Calculated properties

* monoclinic (P21/c) ZrO2 with Sc on 12.5% of the cation sites and Mo on 6.25% of the cation sites, stress-free, one quasi-random Zr26Sc4Mo2O64 cell: r2SCAN+rVV10 mean Born dynamical charge of Sc 4.04 e, mean Born dynamical charge of Zr 5.35 e, mean Born dynamical charge of Mo 6.40 e, mean Born dynamical charge of O -2.63 e